| crystal | symmetry | case | method | remark | result |
|---|---|---|---|---|---|
| FeCu2Ga | P4/mmm | - | PET-OMat-S (machine-learned potential) | without LO-TO splitting | ω_max(Γ) 258 cm^-1 |
| orthorhombic BeHg2Zn2S5 | C2221 | - | PET-OMAD-S (machine-learned potential) | without LO-TO splitting | ω_max(Γ) 519 cm^-1 |
| paraelectric LiTaO3 | - | - | mBEEF | - | m_e* 0.65 m_0 |
| trigonal Y3LuSc2O9 | P3m1 | - | HSE06 | - | calculated minimum direct band gap 5.614 eV |
| PbBPO5 | P3121 | -1.2% biaxial strain in the (10-10) plane | r²SCAN | - | median of the optical transition energies 10.38 eV; energy relative to the unstrained structure 2.695 meV atom⁻¹; mean in-plane stress σ_∥ (positive = tensile) -2.626 GPa |
| tetragonal Y12AlSn3 | P4/mmm | - | HSE06 | doubtful: it includes the strain energy of another functional's geometry | formation energy from the elements -0.38 eV per atom |
| monoclinic Zr4Ta2SiC4 | C2/m | at 8 gigapascals | PBEsol | - | electronic DOS in a window of about ±0.4 eV centered on the Fermi energy 0.328 states/eV per atom |
| orthorhombic Mg5Pt6Al | Immm | - | PBEsol | - | bulk modulus K 148 GPa |